Computed values

1. vacancy-compensated La-doped HfO2 (monoclinic, P21/c) with 6.25% La on cation sites and 1.56% vacancies on O sites, coherent with the (001) plane of the polar phase at +3% biaxial strain, in its own most stable orientation, one SQS supercell (Hf30La2O63): PBEsol (remark: not checked against measurements) short lattice constant of the pseudocubic cell 5.106 angstrom, bpc (apc ≤ bpc ≤ cpc) 5.195 angstrom, longest edge of the pseudocubic cell 5.417 angstrom